DFT results

Q: What does DFT-HSE06 give for monoclinic Fr2Ga2OP2 (C2/m)?
A: The avg. NN distance at the P site (3 neighbors) is 2.442 angstrom.

Task: estimate the DFT-PBEsol result for orthorhombic ordered Mg0.25Cd0.5Zn0.25O (Imma).
Answer: formation energy per atom -1.52 eV atom⁻¹